formula & space group & system & method & remark & result & experiment \\
\hline
Br$_{2}$Cl$_{2}$PdPt & - & sheet & DFT-HSE06 & doubtful: it includes the strain energy of another functional's geometry & energy of mixing from PdPtCl4 and PdPtBr4 as such sheets -1.005 meV/atom & - \\
CMo$_{3}$N$_{3}$Ti & P3m1, #156 & B dopant on a N site (site 2 of 6), doped with 16.7% boron & DFT-r2SCAN & - & lattice constant a 2.878 Å; lattice constant c 23.08 Å; mean distance from the doped site to its 6 nearest neighbours 2.343 Å; change in volume per atom 2.598 % & - \\
HfS$_{3}$ & P2$_{1}$/m, #11 & sheet, 3 layers thick & PBE+D3(BJ) & - & cleavage energy 0.4 J/m² & - \\
L21 Co$_{2}$FeSi & - & - & DFT-PBE & - & volume 11 Å³ per atom & - \\
CuORb & I4/mmm, #139 & Mn dopant on a Cu site, 1 out of 12 & DFT-PBEsol & - & calculated widest gap near the Fermi level 0.618 eV; calculated gap between filled and empty levels 0.618 eV & - \\
L12 LaPb$_{3}$ & - & (111) slab, film 11.5 angstroms in thickness & SevenNet-0 (machine-learned potential) & - & surface energy 0.4 J/m² & - \\
C$_{5}$Pb$_{2}$Si$_{3}$ & C2, #5 & neutral C vacancy (site 2 of 3), 30-atom host supercell, chemical potentials taken from the elemental phases & PET-MAD-S 1.6 (machine-learned potential) & - & formation energy 0.2 eV & - \\
C & - & As substituting for C in a sheet, 1 in 32 & DFT-PBE & doubtful & ionization potential 4.3 eV & - \\
AlN$_{2}$Sc & C2/m, #12 & (010) slab, film 4.5 angstroms in thickness & DFT-PBE & doubtful: it includes the strain energy of another functional's geometry & surface energy 2.9 J/m² & - \\
theta-Al$_{2}$O$_{3}$ & C2/m, #12 & - & DFT-PBEsol & - & calculated widest gap near the Fermi level 4.355 eV; calculated gap between filled and empty levels 4.355 eV & band gap 7.4 eV (θ) \\
TaNbC2 & R-3m & (11-20) surface, 4.7 Å film & DFT-r2SCAN & - & work function 4.0 eV & - \\
MoSeTe & Pnma, #62 & sheet, 1 layer thick & rVV10 & - & cleavage energy 0.4 J/m² & - \\